Compound  Case  Theory  Remark  Log10 of the uptake rate on Cu(111) over that on fluorinated Al2O3 (150 °C)  Log10 of the uptake rate on Cu(111) over that on fluorinated Al2O3 (250 °C)  Log10 of the uptake rate on Cu(111) over that on fluorinated Al2O3 (350 °C)
clean Cu(111) against amorphous Al2O3 bearing 7.2 F/nm²  initial uptake of tetrakis(ethylmethylamido)hafnium with no inhibitor, precursor gas at 10 Pa  transition-state theory on optB88-vdW//r2SCAN+rVV10 (no better than guessing on published processes)  r2SCAN+rVV10 missed its lab check on sticking probabilities; first steps on ideal surfaces, not a film's selectivity; one patch of a glass that a learned potential made; the slab has a lower form; this approach missed its lab check on selectivity; uptake on Cu(111) may be too high; uptake on fluorinated Al2O3 may be too high  0.0  0.0  -0.3